Computed values

tetragonal germanium dioxide, Cu substitutional on Ge, charge 0, spin 3/2, about Cs symmetry, nucleus: O with 2 Ge at 1.84 to 1.86 Å and 1 Cu at 1.90 Å, 1.9 Å from the atom with the most spin | r2SCAN on HSE06 geometries | ¹⁷O nuclear quadrupole coupling e²Qq/h: 7.60 MHz | integrated spin magnetization in the atom's Voronoi volume: 0.164 electrons